DFT results

Within DD-RSH-CAM, a Wᵢ center in zirconia (Pca2₁, No. 29) (remark: this charge state isn't settled) is found to have a distance from the W atom to its nearest neighbour, O (charge 0) of 2.09 Å. Within r²SCAN, a Zn atom (bonded to 4 O; 3.64 Å from the defect) at an O vacancy holding two H (charge 0; as two H on metals; the missing O was bonded to 3 In and 1 Ga; nearest metals Ga at 1.9 Å, In at 2.3 Å, In at 2.3 Å, In at 2.4 Å and In at 3.5 Å) in non-crystalline In–Ga–Zn oxide with [In]:[Ga]:[Zn] = 5:1:3 (remark: not checked against measurements; a learned potential made the glass; with the core hole its sign may differ) is found to have an initial-state Zn 1s binding-energy shift (relative to its element's mean in the defect-free film) of 0.16 eV and an initial-state Zn 1s binding-energy shift (relative to the same atom without the defect) of -0.07 eV. Within r²SCAN, C2/m β-Ga₂O₃ with 1.67% W substitution on the Ga sublattice (6.3×10²⁰ dopants/cm³) (periodic array of neutral dopants, site beside 6 O, at the undoped r2SCAN lattice, site symmetry m) (remark: the same calculation in HSE06 missed its lab check; dopant states pin the Fermi level, so the carrier count is an estimate) is found to have a change from spin-orbit coupling in the optical effective mass (undoped host with as many electrons in rigid bands) of 0.0 %. an isolated pair of neutral Rb and Zr atoms (lowest electronic state found, head-on collision, by centre-of-mass energy) was studied in scalar-relativistic MP2 (remark: not checked against measurements), where its distance of closest approach (at 1000 eV) equals 0.639 Å and its distance of closest approach (at 3000 eV) equals 0.459 Å. Within r²SCAN, an O atom (bonded to 1 In, 2 Ga and 1 Zn; 4.00 Å from the defect) at interstitial H (charge +1; as a hydroxyl; nearest metals Zn at 2.4 Å, Zn at 2.5 Å, Zn at 2.5 Å, In at 2.7 Å and Ga at 2.9 Å) in amorphous form of InGaZnO₄ (remark: such values missed their lab check; a learned potential made the glass) is found to have a quadrupole coupling C_Q of ¹⁷O of 3.28 MHz and a field-gradient asymmetry η of 0.39. 211 MAX phase Ta₂AlC was studied in RPBE (remark: not checked against measurements), where its Fermi surface area summed over both spins equals 22.3 Å⁻², its mean Fermi velocity equals 6.42 ×10⁵ m/s and its density of states at the Fermi level equals 0.361 states/(eV atom). beta-molybdenum monoboride (r2SCAN structure, axes c < a < b) was studied in LAK + Boltzmann transport with a constant relaxation time (remark: the same calculation in r2SCAN missed its lab check on Hall coefficients for a constant mean free path), where its ordinary weak-field Hall coefficient at 295 K (negative if electron-like) (field along a) equals -0.821 ×10⁻¹⁰ m³/C, its ordinary weak-field Hall coefficient at 295 K (negative if electron-like) (field along b) equals -0.833 ×10⁻¹⁰ m³/C, its ordinary weak-field Hall coefficient at 295 K (negative if electron-like) (field along c) equals -1.95 ×10⁻¹⁰ m³/C and its ordinary weak-field Hall coefficient at 295 K (negative if electron-like) (averaged over directions) equals -1.20 ×10⁻¹⁰ m³/C. MeSH adsorbed on bare CoSi2(111), ending in a Si-Co-Si trilayer (coverage 0.91 per nm², intact) was studied in rev-vdW-DF2, where its shortest bond from adsorbate S to surface Co equals 2.26 Å. Within r²SCAN, an O atom (bonded to 1 In, 1 Ga and 2 Zn; 3.29 Å from the defect) at an O vacancy holding one H (charge -1; as H on metal; the missing O was bonded to 2 In and 2 Zn; nearest metals In at 1.3 Å, In at 1.7 Å, In at 2.8 Å, Zn at 3.8 Å and Ga at 3.8 Å) in amorphous In-Ga-Zn oxide (In:Ga:Zn = 3:1:2) (remark: not checked against measurements; a learned potential made the glass; metals trap two of the electrons, and in HSE06 such forms are almost never as stable as charge +1; without the cell's charged background, about 0.2 eV higher per unit of positive charge; with the core hole its sign may differ) is found to have an initial-state O 1s binding-energy shift (relative to its element's mean in the defect-free film) of 0.21 eV and an initial-state O 1s binding-energy shift (relative to the same atom without the defect) of 0.10 eV. Within r²SCAN+rVV10, Y adatom on a free-standing 1H-MoSe₂ monolayer containing a single top-layer Se vacancy (remark: not checked against measurements) is found to have a barrier to pass through the sheet from where it lands (from above) of 4.98 eV and a barrier to pass through the sheet from where it lands (from below) of 2.03 eV. Within r²SCAN, the C_Si–Naᵢ complex in alpha-quartz silica (P3₂21, No. 154) (charge +1) is found to have a Bader charge of O (one atom 1.2 Å from the defect's centre) of -1.41 e, a Bader charge of O (one atom 1.3 Å from the defect's centre) of -1.40 e, a Bader charge of O (one atom 2.2 Å from the defect's centre) of -1.40 e, a Bader charge of O (one atom 2.6 Å from the defect's centre) of -1.40 e, a Bader charge of Si (one atom 2.6 Å from the defect's centre) of 3.25 e and a Bader charge of Si (one atom 2.9 Å from the defect's centre) of 3.26 e. Within r²SCAN, Mn at the Σ9 (111)/(-1-15)[1-10] asymmetric tilt grain boundary in fcc Cu (most stable site, one solute atom per 1.00 nm²) is found to have a shortest Mn-Cu distance from the solute of 2.55 Å, a Bader charge of the Mn solute of 0.74 e, a Hirshfeld magnetic moment of the Mn solute of 4.05 μB and a Voronoi volume of the Mn solute of 13.1 Å³.